crystal & space group & system & theory & remark & result \\
\hline
single Si atom on free-standing h-BN (monolayer), four-atom vacancy of one N and its three neighbours, 6 rim–H terminations & - & at the point of landing & r²SCAN+rVV10 & within the noise & 3rd largest harmonic wavenumber from the guest-only partial Hessian (sheet fixed) 82 cm-1 \\
IrAl & Pm3̄m & V substituting for Ir at the (110) antiphase boundary, shift vector 1/2[11̄1], laterally offset from the ideal fault structure & r²SCAN & - & magnetic moment of the vanadium atom on the lattice site closest to the fault 2.24 μB; magnetic moment of the vanadium atom at a site remote from the fault plane 2.23 μB \\
the reaction RuCl2(CO)3* → RuCl2(CO)2* + CO* on Ru(0001) precovered with 3.9 Cl per nm² & - & 1.02 nm² cell & harmonic transition-state theory on r²SCAN+rVV10//rev-vdW-DF2 & the same calculation in rev-vdW-DF2 missed its lab check on clean surfaces' barriers; the saddle has no imaginary mode on a rigid slab; the layer rearranges into a higher form than its reference, and a lower one may exist; any barrier to entering the layer is left out; may be too fast, as any rise to the separated fragments isn't counted & log10 of the probability of reaction per impinging gas molecule at 300 °C, provided the layer does not block it 0.0 \\
initially bare monoclinic WO₃ (001) surface at a HBr coverage of 3.7 nm⁻² & - & removal of one surface atom as H2O(g), in-plane supercell area: 1.08 nm2 & RPBE//r²SCAN+rVV10 & not checked against measurements; an upper bound & lowest removal energy found among the sites, with any ligands supplied by the surface 1.28 eV \\
amorphous mixed oxide of indium, gallium and zinc in the atomic proportions 1:4:1 & - & Ga atom (neighbours O at 1.81, 1.85 and 1.93 Å; H at 1.57 Å; nearest metal Ga at 3.08 Å; 1.57 Å from the defect) at an O vacancy holding one H (charge -1; as H on metal; the missing O was bonded to 2 Ga and 1 Zn; nearest metals Zn at 1.6 Å, Ga at 1.7 Å, Ga at 1.9 Å, Ga at 3.2 Å and Ga at 3.2 Å) & r²SCAN & such values missed their lab check; a learned potential made the glass; metals trap two of the electrons, and in HSE06 such forms are almost never as stable as charge +1 & ⁷¹Ga C_Q 28.5 MHz; asymmetry parameter of the nuclear quadrupole interaction 0.26 \\
clean Cu(100) & - & ordered monolayer of the alkyne C12H5F17 (R-C≡CH → RCC* + ½ H2, R = 1H,1H,2H,2H-perfluorodecyl), 2.63 × 10¹⁴ molecules/cm², 1 per cell & r²SCAN+rVV10 on rev-vdW-DF2 geometries & this kind of calculation missed its lab check; such changes were mostly too negative & work function shift ΔΦ on coating 0.14 eV \\
iPrOH adsorbed on fluorinated monoclinic HfO2(001), with 7.6 bridging F per nm² & - & associative (non-dissociative) adsorption at 0.95 nm⁻² & r²SCAN+rVV10 & not checked against measurements; one of several forms of this termination; the surface is metastable, as it has a lower form & adsorption energy E_ads (negative = exothermic) -1.66 eV \\
surface reaction MoF₆(a) → MoF₅(a) + F(a) on the Si termination of tetragonal MoSi₂(112) in the presence of 14.5 preadsorbed F atoms per nm² & - & periodic surface cell of 1.24 square nanometres & harmonic transition-state theory on optB88-vdW//rev-vdW-DF2 & the same calculation in rev-vdW-DF2 missed its lab check on clean surfaces' barriers; the layer has a lower arrangement that the search missed; the surface itself rearranges; counts from the reactant's rearranged layer; the top may be too high, as its layer is in a higher form than the reactant's; may include a further rebuilding of the surface; any barrier to entering the layer is left out; no saddle was found on the path & log10 of the probability of reaction per impinging gas molecule at 300 °C, provided the layer does not block it 0.0 \\
dangling bond on an N atom bonded to two Si, near Si₃N₄/polar-Al₀.₂₅Ga₀.₇₅N interfaces & - & 5.3 Å into amorphous Si₃N₄ from interface 1 (metal-polar Al₀.₂₅Ga₀.₇₅N(0001)/Si₃N₄) & HISS & one site in one model; shallow levels aren't counted & thermodynamically stable charge state for E_F at the Al₀.₂₅Ga₀.₇₅N valence band maximum 1 e; stable charge state for the Fermi level at the Al₀.₂₅Ga₀.₇₅N conduction band minimum -1 e \\
ordinary Hf–O bond near the interface between the HfO₂ film and the Ge(001) surface & - & 1.8 Å into the amorphous HfO2 from interface 1, the upper (001) face of Ge against HfO2, total charge 0, reaction: Hf-O + H2 → Hf-H + H-O & r²SCAN+rVV10 & one path at one site in one model; an end point may not be fully relaxed; not checked against measurements & relative energy of the initial state (zero: separated neutral site and H₂ gas molecule) 0.15 eV; energy of the reaction-path end point relative to the neutral site and H₂ at infinite separation 1.17 eV \\
m-ZrO₂ & - & Ta–Sc complex (TaZr–ScZr), charge +1, spin 1/2, about C1 symmetry, nucleus: Zr with 7 O at 2.06 to 2.23 Å, 2.2 Å from the atom with the most spin & DD-PBE0 on HSE06 geometries & the isotropic part lacks core polarization & ⁹¹Zr anisotropic hyperfine coupling constant b (A∥ = a + 2b) 0.58 MHz \\
InP & F-43m & cleavage on the (100) plane, cut between atomic planes 1.48 Å apart, with P outermost on one side and In on the other & r²SCAN & not checked against measurements; the clean faces are a reconstruction, which may need heat to form; may depend on the slab's thickness & relaxed work of separation W_sep in the 1×1 surface cell (both surfaces combined) 3.03 J/m2 \\
near-interface Si-O bond (regular, non-defective) in the SiO₂/Si₀.₅Ge₀.₅(001) stack, Si₀.₅Ge₀.₅ strained to Si & - & 0.8 Å into the amorphous SiO2 from interface 1, total charge 0, reaction: among the atoms of Si-O + H2O, a step that breaks O-H and forms Si-O, Si-O and O-H & r²SCAN+rVV10 + transition-state theory with a kT/h prefactor & one path at one site in one model; a more direct path may be much lower; not checked against measurements & log10 of the ZPE-corrected forward rate constant in s⁻¹ at 125 °C -13.6; log10 of the ZPE-corrected forward rate constant in s⁻¹ at 400 °C -2.5; log10 of the reverse-reaction rate per second with zero-point vibrational energy correction, 125 °C 3.1; log10 of the reverse-reaction rate per second with zero-point vibrational energy correction, 400 °C 7.4 \\
single Ge atom adsorbed on TiN(111) with a monolayer of NH in the positions the next N layer would occupy & - & - & rev-vdW-DF2 & not checked against measurements; an idealized termination & adatom adsorption energy E_ads (gas-phase atom as zero, negative if bound) -3.230 eV \\
antipolar orthorhombic (Pbca) HfO₂ doped with 12.5 cat.% Ti & - & lattice-matched to the polar phase's (111) plane under 0% biaxial strain, own minimum-energy orientation, cation disorder from a single Hf₂₈Ti₄O₆₄ SQS & GGA-PBEsol & not checked against measurements & smallest pseudocubic lattice constant 4.958 angstrom; intermediate pseudocubic lattice constant 5.016 angstrom; max(a_pc, b_pc, c_pc) 5.196 angstrom \\
CdF2(111) & - & reaction Cd* + F* + SiH4(g) → CdH* + SiH3F(g) at a top Cd atom (originally bonded to 7 F), 1.50 nm² cell & r²SCAN+rVV10 & not checked against measurements; a state may be metastable & ΔE_rxn for the ligand-uptake step 0.33 eV \\
amorphous Ga-Zn oxide (Ga:Zn = 2:1) & - & Ga atom (bonded to 4 O; 3.88 Å from the defect) at an O vacancy holding one H (charge +1; as H on metal; the missing O was bonded to 3 Ga; nearest metals Ga at 1.8 Å, Ga at 1.9 Å, Ga at 2.9 Å, Ga at 3.5 Å and Zn at 3.5 Å) & r²SCAN & such values missed their lab check; a learned potential made the glass & ⁷¹Ga C_Q 21.8 MHz; asymmetry parameter of the nuclear quadrupole interaction 0.48 \\
polar orthorhombic (Pca21) HfO2 with Gd on 12.5% of the cation sites and F on 6.25% of the anion sites & - & stress-free, one quasi-random Hf28Gd4O60F4 cell, uniform polarization reversal through the tetragonal structure & r²SCAN+rVV10 & this method missed its lab check; real films switch at far lower fields & intrinsic coercive field from the maximum slope of the switching path, forward 18.4 MV/cm; backward intrinsic coercive field (maximum-slope estimate from the switching path) 13.9 MV/cm \\
amorphous phase of MgSiO₃ & - & one N2 molecule, site of lowest insertion energy in one supercell, nearest atom of the unperturbed glass 2.6 Å from its center, tightest contact N–Mg 2.19 Å & rev-vdW-DF2 on r²SCAN+rVV10 geometries & not checked against measurements; a learned potential made the glass; bonds of the glass change & E(host + dissolved gas) − E(host) − E(free gas) 0.48 eV \\
Ti at the Σ7 (321)[-111] symmetric tilt grain boundary in fcc Ir & - & substituting for Ir, 1.21 solute atoms per nm² & r²SCAN & the solute's site lies off the boundary plane & min. Ti-Ir interatomic distance, d_min 2.62 angstrom; Bader charge on the titanium solute 1.63 e; dilation normal to the GB plane relative to the clean GB 0.01 angstrom \\
gas-phase protolysis Sc(Me-amd)Cp2 + HCOOH → Sc(HCOO)Cp2 + HMe-amd & - & HMe-amd: N,N'-dimethylacetamidine, Me-amd: N,N'-dimethylacetamidinate & PW6B95-D3(BJ)//ωB97X-D3(BJ) & the same calculation in ωB97M-V missed its lab check on transition metals' reaction enthalpies & reaction enthalpy ΔH_r (298 K) -49.0 kJ mol⁻¹ \\
reaction HF* → F* + H* on Al-terminated Al₃Ta(110) precovered with 17.2 F per nm² & - & periodic surface cell of 1.4 square nanometres & harmonic transition-state theory on optB88-vdW//rev-vdW-DF2 & the same calculation in rev-vdW-DF2 missed its lab check on clean surfaces' barriers; the layer has a lower arrangement that the search missed; the surface itself rearranges; counts from the reactant's rearranged layer; the top may be too high, as its layer is in a higher form than the reactant's; may include a further rebuilding of the surface; the layer is metastable & log10 of the probability of reaction per impinging gas molecule at 300 °C, provided the layer does not block it -7.6 \\
amorphous indium zinc oxide with an atomic In:Zn ratio of 5:1 & - & O atom (bonded to 3 In and 1 Zn; 3.63 Å from the defect) at an O vacancy (charge 0; the missing O was bonded to 2 In and 2 Zn; nearest metals In at 1.6 Å, Zn at 1.9 Å, In at 2.2 Å, Zn at 2.7 Å and In at 3.8 Å) & r²SCAN & such values missed their lab check; a learned potential made the glass; it may ionize in a larger cell & C_Q (e²qQ/h) of ¹⁷O 1.49 MHz; asymmetry parameter of the nuclear quadrupole interaction 0.63 \\
3C-SiC (F-43m) with Mn on 3.12% of the C sites (1.5×10²¹ cm⁻³) & - & periodic array of neutral dopants, at the undoped r2SCAN lattice, site symmetry m, no spin-orbit coupling & HSE06 on r²SCAN geometries & not checked against measurements; another form is close in energy, and other methods may prefer it & calculated centroid of the lowest majority-spin in-gap impurity band above the VBM 0.40 eV; calculated lowest majority-spin in-gap impurity band, lower edge relative to the valence band maximum 0.26 eV; calculated upper band edge of the lowest majority-channel dopant band within the bandgap, referenced to the VBM 0.54 eV; occupancy of the lowest majority-spin impurity band in the band gap 100 %; Mn-projected weight of the lowest spin-majority gap impurity band 62 %; share on Mn's neighbours of the lowest majority-spin impurity band in the gap 6 % \\
otherwise H-covered Si(110) & - & band of the antisymmetric Sn-H stretch of SnH3 bonded to Si (one mode per cell) at the reacting site after the step SnH4(g) → SnH3* + H* (at two bonded surface atoms (bare Si and bare Si)), 1.3 nm² cell & r²SCAN+rVV10 & the product may have lower forms & d_avg of the bonds involved in the stretching mode 1.716 angstrom; Cartesian interatomic force constant along the bond 12.4 eV/Å² \\
VSi₂ & P6₂22 & Bᵢ diffusion, along the slowest direction, in the (001) plane & r²SCAN+rVV10 + harmonic transition-state theory on rescaled r²SCAN geometries and vibrations & not checked against measurements; most of the impurity would be trapped at vacancies, so a measured diffusivity would be lower; reaching this path from the most stable site may cost more & log₁₀ D (D in m²/s) at 100 °C -38.8; log₁₀ D (D in m²/s) at 400 °C -24.1; log₁₀ D (D in m²/s) at 800 °C -17.4; effective activation energy of diffusivity, −k_B d(ln D)/d(1/T), at 400 °C 2.44 eV; common logarithm of the diffusion frequency factor D₀ in m²/s at 400 °C -5.9 \\
free-standing α-PbO₂-type (Pbcn) TiO₂(001) slab with 6 cation layers & - & 2×1 slab with H₂O adsorbed on both sides, 5 per 50 Å² on each, indexed to a 4.5 × 5.5 × 4.9 Å cell & r²SCAN+rVV10 & this method missed its lab check & surface energy γ (mean of both faces, relative to the crystal and free H2O at 0 K) -0.48 J/m2; ΔE_ads per H₂O vs. the bare slab (exothermic if negative) -1.263 eV \\
the aqueous cleavage of the Ge-O bond of Ge(OH)3-OGe(OH)3 (a cluster model of GeO2) by water & - & 6 further explicit waters, in pure water, associative path & PBE0-D3(BJ)/SMD//B3LYP-D4 & this method missed its lab check; the change with temperature is unreliable & log10(k_Eyring/s⁻¹) per bond at 80 °C in pure water 6.1; log10(k_Eyring/s⁻¹) per bond at 160 °C in pure water 5.0 \\
oxidative addition Ru(CO)₃(g) + HBr(g) → RuHBr(CO)₃(g) & - & - & ωB97M-V//ωB97X-D3(BJ) & this method missed its lab check on transition metals' reaction enthalpies & reaction enthalpy ΔH_r (298 K) -234.7 kJ mol⁻¹; Δ_rG(100 °C, 1 bar) -178.2 kJ mol⁻¹; Δ_rG(200 °C, 1 bar) -162.5 kJ mol⁻¹; Δ_rG(300 °C, 1 bar) -146.8 kJ mol⁻¹; Δ_rG(400 °C, 1 bar) -131.1 kJ mol⁻¹ \\
Si₀.₅Ge₀.₅(100)-2×1 with one H saturating the dangling bond of each dimer atom & - & etch step H2O2(g) → H2O (near the surface, with no covalent bond to it) + O (on a further Si and a further Si), with the surface's Si-Si parted (the first reaction of H2O2 near the Si-Ge back bond of (*Ge)2(*GeH)SiH), near the site: one Ge that starts bonded to Si at 2.39, Si at 2.40, Si at 2.44 and Ge at 2.45 Å, 1.22 nm² cell & RPBE//r²SCAN+rVV10 & r2SCAN+rVV10 missed its lab check on barriers; another bond may react more easily; one random arrangement of the alloy & E(TS) − E(adsorbed reactants) 0.82 eV; E(TS) − E(separated reactants) 0.95 eV; reverse barrier height 4.94 eV; overall activation barrier ΔE‡ (largest uphill difference between any state and a subsequent one) 0.95 eV \\
gaseous ZnH(NEt2) & - & name: (diethylamido)hydridozinc & binary-encounter-Bethe (BEB) theory on Hartree-Fock orbitals with an ωB97M-V threshold & this method missed its lab check & peak electron-impact total ionization cross section (TICS) 16.1 Å² \\
dissociative ionization of gas-phase SeCl(NiPr₂) by electron impact to give Se(NiPr₂)⁺ + Cl + 2e⁻ & - & - & ωB97M-V//ωB97X-D3(BJ) & not checked against measurements & E_th (thermochemical, 0 K) 9.86 eV \\